DFT results

## AgO (P42/mmc)
PBEsol results
N(E) within ~0.2 eV of E_F: 0.439 states/eV per atom
mean Fermi velocity ⟨v_F⟩: 3.613 10⁵ m/s

## Ti4ZnGaC2 (P-6m2)
PBEsol results
N(E) within ~0.2 eV of E_F: 0.580 states/eV per atom

## WMo (R-3m)
PBEsol results
N(E) within ~0.2 eV of E_F: 0.762 states/eV per atom
mean Fermi velocity ⟨v_F⟩: 6.867 10⁵ m/s
total-energy difference E − E_Cmmm: 400.2 meV per atom

## MoSbF (P-6m2), keeping the MoAsF lattice
MS2 results
N(E) within ~0.2 eV of E_F: 0.794 states/eV per atom
spin polarization P close to the Fermi level: 28.62 %
maximum site-projected spin moment: 0.205 μ_B

## Lu2RhCoC2 (Pmmm)
PBE results
N(E) within ~0.2 eV of E_F: 0.569 states/eV per atom

## NbMo3 (R-3m), on the lattice of WMo3
PBEsol results
N(E) within ~0.2 eV of E_F: 0.482 states/eV per atom
mean Fermi velocity ⟨v_F⟩: 7.693 10⁵ m/s
intraband plasma frequency ω_p (isotropic average): 7.812 eV
unscreened plasma energy in the basal plane: 7.703 eV
intraband plasma energy for polarisation parallel to the c axis: 8.028 eV
directionally averaged resistivity–mean free path product: 7.600 10⁻¹⁶ Ω m²

## fluorite-type NbH2
WC results
N(E) within ~0.2 eV of E_F: 0.323 states/eV per atom
mean Fermi velocity ⟨v_F⟩: 5.539 10⁵ m/s
Voigt–Reuss–Hill shear modulus: 85.26 GPa
aggregate Young's modulus Y (VRH): 223.1 GPa
c11: 293.7 GPa
c12: 143.8 GPa

## HfTi3N4 (P4/mmm), biaxially strained by +1.5% in the (100) plane
PBEsol results
N(E) within ~0.2 eV of E_F: 0.424 states/eV per atom

## SnGeSi (P3m1)
PBE+D3(BJ) results
N(E) within ~0.2 eV of E_F: 0.039 states/eV per atom

## NbWCSi (Pmm2)
r2SCAN results
N(E) within ~0.2 eV of E_F: 0.422 states/eV per atom
mean Fermi velocity ⟨v_F⟩: 4.093 10⁵ m/s

## Nb2SeTe3, freestanding sheet, uniaxial ε = -0.8% along the shortest lattice translation
PW91 results
N(E) within ~0.2 eV of E_F: 0.872 states/eV per atom

## Ba3Cd2As4 (C2/m), keeping the Ba3Zn2As4 lattice
PBE+SOC results
N(E) within ~0.2 eV of E_F: 0.100 states/eV per atom

## hexagonal close-packed Mg, biaxially strained by -3.6% in the (11-20) plane
rSCAN results
N(E) within ~0.2 eV of E_F: 0.347 states/eV per atom
average in-plane stress (tensile positive): -2.360 GPa

## LiRhSc2 (Fm-3m)
MS2 results
N(E) within ~0.2 eV of E_F: 0.610 states/eV per atom
mean Fermi velocity ⟨v_F⟩: 4.026 10⁵ m/s

## MnCoPt6 (P4/mmm), +4.5% shear, axes [001] and [100]
PBEsol results
N(E) within ~0.2 eV of E_F: 1.189 states/eV per atom
spin polarization P close to the Fermi level: -25.57 %
maximum site-projected spin moment: 3.681 μ_B
elastic strain energy: 11.37 meV per atom
shear stress τ: 5.713 GPa

## BaSbPO2 (P4/mmm)
MS2 results
N(E) within ~0.2 eV of E_F: 0.442 states/eV per atom